Computed values

| crystal | case | functional | remark | ΔE_diss(0 K) [eV] |
|---|---|---|---|---|
| gas-phase dissociation FeCp(SiH3)(CO) → FeCp(CO) + SiH3 | - | ωB97M-V//ωB97X-D3(BJ) | not checked against measurements | 2.03 |
| the gas-phase dissociation SnFI2 → SnI2 + F | - | B2GP-PLYP-D3(BJ)//ωB97X-D3(BJ) | not checked against measurements | 3.06 |
| gas-phase dissociation B(CH2tBu)Cl2 → BCl2 + CH2tBu | - | r²SCAN-D4//ωB97X-D3(BJ) | not checked against measurements | 4.00 |
| gas-phase dissociation AlCpMe2 → AlCpMe + CH3 | - | CCSD(T)//ωB97X-D3(BJ) | not checked against measurements | 3.29 |
| SnHCl3 → SnCl3 + H (gas phase) | - | ωB97M-V//ωB97X-D3(BJ) | not checked against measurements | 2.94 |
| gas-phase dissociation GaHMe → GaH + CH3 | - | B2GP-PLYP-D3(BJ)//ωB97X-D3(BJ) | not checked against measurements | 1.46 |
| reaction SiH2(NH2)2(g) → SiH2(NH2)(g) + NH2(g) | - | B2GP-PLYP-D3(BJ)//ωB97X-D3(BJ) | not checked against measurements | 4.51 |
| RuCl2(NH2) → RuCl(NH2) + Cl (gas phase) | - | CCSD(T)//ωB97X-D3(BJ) | not checked against measurements | 3.06 |
| the gas-phase dissociation S2Cl2 → SCl + SCl | parent molecule: disulfur dichloride | CCSD(T)//ωB97X-D3(BJ) | not checked against measurements | 2.59 |
| gas-phase dissociation InMe(SiMe3) → InMe + SiMe3 | - | B2GP-PLYP-D3(BJ)//ωB97X-D3(BJ) | not checked against measurements | 1.08 |
| O2CH → HCO + O (gas phase) | parent molecule: the neutral radical of the formato ligand | ωB97M-V//ωB97X-D3(BJ) | not checked against measurements | 4.27 |
| gas-phase dissociation nPrOH → CH2CH2OH + CH3 | parent molecule: 1-propanol | PBE0-D3(BJ)//ωB97X-D3(BJ) | not checked against measurements | 3.69 |
| reaction GeH2(NH2)(g) → GeH2(g) + NH2(g) | - | CCSD(T)//ωB97X-D3(BJ) | not checked against measurements | 2.53 |
| ZrCl(OH) → Zr(OH) + Cl (gas phase) | - | ωB97M-V//ωB97X-D3(BJ) | not checked against measurements; a ground state's spin is unsure | 5.12 |
| GeCl2I → GeClI + Cl (gas phase) | - | ωB97M-V//ωB97X-D3(BJ) | not checked against measurements | 2.07 |
| reaction BH2(NH2)(g) → BH2(g) + NH2(g) | - | B2GP-PLYP-D3(BJ)//ωB97X-D3(BJ) | not checked against measurements | 5.96 |